Computed values

- hydroxylated rutile SnO₂(110) with 4.7 terminal OH and 4.7 bridging OH per nm², reaction O-H* + O-InMe2* → (O)2InMe* + CH4 (later ligand exchange; following O-H* + InMe3 → O-InMe2* + CH4; the grafted In is bonded to one O and one OH of the surface), lateral cell area of 1.29 nm²: transition-state theory on RPBE//r2SCAN+rVV10 (remark: r2SCAN+rVV10 missed its lab check on barriers; sensitive to the slab's thickness) decadic logarithm of the kinetic constant for passing over the barrier, k in s⁻¹, at 100 °C -0.2, decadic logarithm of the kinetic constant for passing over the barrier, k in s⁻¹, at 200 °C 2.7, decadic logarithm of the kinetic constant for passing over the barrier, k in s⁻¹, at 300 °C 4.5, decadic logarithm of the kinetic constant for passing over the barrier, k in s⁻¹, at 400 °C 5.9